* ordered W0.5Mo0.5Ge, thin film exposing the (11-20) face, around 10 angstroms thick, outermost germanium swapped out for silicon: PBEsol electronic DOS in a window of about ±0.2 eV centered on the Fermi energy 0.606 states/eV per atom
* Ba2PtCu in R3m, (11-20) surface, t_film = 6.7 Å: r2SCAN electronic DOS in a window of about ±0.2 eV centered on the Fermi energy 0.639 states/eV per atom